With mTASK, we obtain for MnB2GeO6 (R-3) (spins ferromagnetic) a me* of 0.63 m_0.